The (112̄0) face of RuIr [R3̄m] (5.4 Å thick) was studied in PBEsol, where its density of states N(E) averaged over approximately EF ± 0.2 eV equals 1.173 states/eV per atom.

Within PBE, ordered SnTe₀.₅Se₀.₅ [P4/mmm] is found to have a calculated energy gap of 0.00 eV.

Within PBE, Ag₃ClF₂ [I4/mmm] (remark: doubtful: the cell and its end members may not have kept one structure) is found to have an AgF–AgCl mixing energy (Fm3̄m endmembers as reference) of 16.15 meV/atom.

Within PBEsol, Fe₃Co₂Ni₇ [P2/m] is found to have a cell volume per atom of 10.6 A^3/atom.